Calculated properties

β-Si3N4, Pd replacing Si (Pd_Si), -3 charge state, S = 1/2, symmetry close to C1 by r2SCAN on HSE06 geometries → net spin on all the N atoms 0.33 electrons, net spin on all the Pd atoms 0.62 electrons, net spin on all the Si atoms 0.05 electrons